DFT results

crystal & space group & method & result \\
\hline
Mg4Sb2O9 & P-3c1 & r2SCAN+rVV10 & net magnetization 0.00 Bohr magnetons per atom \\
Ni5P2 & P63cm & r2SCAN meta-GGA & mean atomic volume 10.6 Å3/atom \\